First-principles data

Q: What does MACE-MPA-0 (machine-learned potential) give for Ge₂InO₇Sc (space group No. 5)?
A: The average volume per atom is 13.2 Å³ per atom.